{"compound": "tetragonal TiRu4Al3", "space_group": "I4/mmm", "system": "(101) slab, terminated by Ru over Ti", "method": "r²SCAN", "vacuum work function [eV]": 4.15}